Simulation summary

- orthorhombic lead hafnium oxide (space group Ima2), neutral O vacancy defect (2-fold site), 30 atoms per supercell: DFT (r2SCAN) average outward relaxation of the first-neighbor shell around the defect 0.337 Å, largest atomic shift in the host crystal 0.628 Å
- triclinic Nb3Se5 (space group P1), neutral Se vacancy defect (site 7 of 10), 48 atoms per supercell: DFT (r2SCAN) average outward relaxation of the first-neighbor shell around the defect -0.006 Å, largest atomic shift in the host crystal 0.097 Å
- monoclinic Ge6S3SeTe2 (space group Pm), neutral Te-on-Se antisite defect, 48 atoms per supercell: DFT-PBEsol average outward relaxation of the first-neighbor shell around the defect 0.082 Å, largest atomic shift in the host crystal 0.127 Å
- tetragonal Y2SiSe (space group P4/mmm), neutral Y vacancy defect (next to 2 Se and 4 Si), 32 atoms per supercell: DFT (r2SCAN) average outward relaxation of the first-neighbor shell around the defect -0.018 Å, largest atomic shift in the host crystal 0.035 Å
- hexagonal Ta5MoN6 (space group P-6), neutral Mo-on-Ta antisite defect (site 3 of 4), 36 atoms per supercell: DFT (r2SCAN) average outward relaxation of the first-neighbor shell around the defect 0.005 Å, largest atomic shift in the host crystal 0.030 Å
- HfTi5AlC3 (space group R3m), neutral Al-on-C antisite (site 1 of 3), 40-atom cell: DFT (r2SCAN) average outward relaxation of the first-neighbor shell around the defect 0.244 Å, largest atomic shift in the host crystal 0.358 Å
- Co3Ag2Al3 (space group C2), neutral Al-on-Ag antisite (next to 2 Ag, 6 Al and 4 Co), 32-atom cell: DFT (r2SCAN) average outward relaxation of the first-neighbor shell around the defect -0.037 Å, largest atomic shift in the host crystal 0.127 Å
- monoclinic ordered CoNiGe0.5Si1.5 (space group Pm), neutral Si vacancy defect (next to 4 Co, 2 Ni and 2 Si), 32 atoms per supercell: DFT (r2SCAN) average outward relaxation of the first-neighbor shell around the defect 0.044 Å, largest atomic shift in the host crystal 0.176 Å
- rhombohedral K4MnBr6 (space group R-3c), neutral K vacancy defect (8-fold site), 44 atoms per supercell: DFT (r2SCAN) average outward relaxation of the first-neighbor shell around the defect 0.082 Å, largest atomic shift in the host crystal 0.165 Å
- cubic Ti3In (space group Fm-3m), neutral Ti vacancy defect (next to 8 Ti), 32 atoms per supercell: DFT (r2SCAN) average outward relaxation of the first-neighbor shell around the defect -0.147 Å, largest atomic shift in the host crystal 0.147 Å
- trigonal HfPtSe2Te2 (space group P-3m1), neutral Se-on-Hf antisite defect, 24 atoms per supercell: r2SCAN+rVV10 average outward relaxation of the first-neighbor shell around the defect -0.011 Å, largest atomic shift in the host crystal 0.017 Å
- monoclinic Ga5AlAsSb5 (space group Pm), neutral Al-on-Ga antisite defect (site 1 of 5), 24 atoms per supercell: DFT (r2SCAN) average outward relaxation of the first-neighbor shell around the defect 0.006 Å, largest atomic shift in the host crystal 0.014 Å
- Ti2Mo2S5Te3 (space group P3m1), neutral S vacancy (site 4 of 5), 36-atom cell: r2SCAN+rVV10 average outward relaxation of the first-neighbor shell around the defect 0.272 Å, largest atomic shift in the host crystal 0.408 Å
- cubic Co4InSe8 (space group F-43m), neutral Se vacancy defect (4-fold site), 26 atoms per supercell: DFT (r2SCAN) average outward relaxation of the first-neighbor shell around the defect -0.164 Å, largest atomic shift in the host crystal 0.922 Å
- weberite (Na2MgAlF7), neutral Na vacancy defect (4-fold site), 44 atoms per supercell: DFT (r2SCAN) average outward relaxation of the first-neighbor shell around the defect 0.190 Å, largest atomic shift in the host crystal 0.204 Å
- WRhCo2 (space group Amm2), neutral Rh-on-W antisite (site 1 of 2), 32-atom cell: DFT-PBEsol average outward relaxation of the first-neighbor shell around the defect -0.001 Å, largest atomic shift in the host crystal 0.022 Å
- tetragonal Cr8N (space group P42/mnm), neutral N vacancy defect, 36 atoms per supercell: DFT (r2SCAN) (remark: doubtful) average outward relaxation of the first-neighbor shell around the defect -0.086 Å, largest atomic shift in the host crystal 0.288 Å
- tetragonal KNa2NiO2 (space group I4/mmm), neutral Ni vacancy defect, 30 atoms per supercell: DFT (r2SCAN) average outward relaxation of the first-neighbor shell around the defect 0.044 Å, largest atomic shift in the host crystal 0.878 Å
- rhombohedral LiAlPb2O6 (space group R3), neutral Pb vacancy defect (site 1 of 2), 40 atoms per supercell: DFT (r2SCAN) average outward relaxation of the first-neighbor shell around the defect 0.152 Å, largest atomic shift in the host crystal 0.705 Å
- orthorhombic Ba3Ti2SnO9 (space group Cmm2), neutral Ti vacancy defect, 30 atoms per supercell: DFT (r2SCAN) average outward relaxation of the first-neighbor shell around the defect 0.187 Å, largest atomic shift in the host crystal 0.310 Å
- InGa6P2As5 (space group Imm2), neutral Ga vacancy (site 5 of 6), 28-atom cell: DFT (r2SCAN) average outward relaxation of the first-neighbor shell around the defect -0.069 Å, largest atomic shift in the host crystal 0.119 Å
- orthorhombic PbHgZn2Te4 (space group Pmm2), neutral Te vacancy defect (next to 2 Hg and 2 Zn), 32 atoms per supercell: hybrid DFT (HSE06) average outward relaxation of the first-neighbor shell around the defect 0.044 Å, largest atomic shift in the host crystal 0.882 Å
- Ti5AuIn4 (space group P4/mmm), neutral In vacancy (site 1 of 2), 40-atom cell: DFT (r2SCAN) average outward relaxation of the first-neighbor shell around the defect -0.041 Å, largest atomic shift in the host crystal 0.081 Å
- monoclinic MnVSe3 (space group Pm), neutral Se vacancy defect (next to 3 V), 30 atoms per supercell: r2SCAN+rVV10 average outward relaxation of the first-neighbor shell around the defect 0.332 Å, largest atomic shift in the host crystal 0.379 Å